With GGA-PBEsol, we obtain for Zr$_{4}$B$_{3}$C (Pm-3m, #221) a formation enthalpy of -0.51 eV atom⁻¹.

With r2SCAN meta-GGA, we obtain for Ga$_{2}$AlN$_{2}$As (Imm2, #44) a theoretical bandgap of 0.00 eV.

With DFT-LDA, we obtain for MgPbMn$_{2}$Te$_{4}$ (R3m, #160) (remark: not the ground state) a magnetization M of 1.25 μB per atom.

With GGA-PBEsol, we obtain for Sc3HfAg4 (P4/mmm) a frequency of the lowest Γ-point optical mode (negative values denote imaginary frequencies) of 52.78 cm⁻¹.

With r²SCAN+SOC, we obtain for rutile VO2 (P42/mnm) (-1.5% uniaxial strain along [110]) a density of states within about 0.2 eV of the Fermi energy of 0.461 states/eV per atom, a highest spin magnetic moment among all atomic sites of 1.130 Bohr magnetons and a maximum magnitude of the site-projected orbital moment of 0.023 Bohr magnetons.

With r2SCAN meta-GGA, we obtain for Pu$_{2}$Pt$_{2}$Sn (P4/mbm, #127) a theoretical bandgap of 0.00 eV.

With WC, we obtain for Rh$_{2}$GaAs (Pmc2$_{1}$, #26) a density of states within about 0.2 eV of the Fermi energy of 0.488 states/eV per atom.

With HSE06 hybrid DFT, we obtain for Zr4Pd5In (P4/mmm) (-1% uniaxial strain along [110]) a density of states within about 0.2 eV of the Fermi energy of 0.674 states/eV per atom, an energy relative to the unstrained structure of 0.677 meV atom⁻¹ and an axial stress under uniaxial loading (tensile positive) of -1.069 GPa.

Calculations on Pb$_{2}$CaNAs (P4/mmm, #123) with GGA-PBEsol yield an average volume per atom of 22.6 A^3/atom.

Calculations on ordered In$_{0.25}$Al$_{0.75}$As (P2/c, #13) with HSE06 hybrid DFT yield a density of states within about 0.4 eV of the Fermi energy of 0.338 states/eV per atom.

Calculations on TlAgSe (P4/nmm) with DFT-LDA yield a frequency of the lowest Γ-point optical mode (negative values denote imaginary frequencies) of 32.05 cm⁻¹.

Calculations on MnFeCo$_{3}$Ni$_{3}$ (P4mm, #99) ((001)-plane biaxial strain: +3.6%, cell clamped out of plane) with SCAN yield a density of states within about 0.2 eV of the Fermi energy of 0.668 states/eV per atom, a spin polarization around the Fermi energy of -57.89 % and a highest spin magnetic moment among all atomic sites of 3.540 Bohr magnetons.

With SevenNet-l3i5 (machine-learned potential), we obtain for CrBiS$_{2}$ (C2/m, #12) an average volume per atom of 21.8 A^3/atom.

With HSE06 hybrid DFT, we obtain for ZnSiO3 (Ibam) (-1% uniaxial strain along [001]) a theoretical bandgap of 5.44 eV.

Calculations on MgY$_{2}$SiN$_{4}$ (I-42m, #121) with TASK yield a theoretical bandgap of 2.59 eV.

Calculations on LaBi$_{3}$Mo$_{4}$N$_{12}$ (C2, #5) with GGA-PBEsol yield a m$_{h}$* (harmonic average over directions) of 0.993 m0.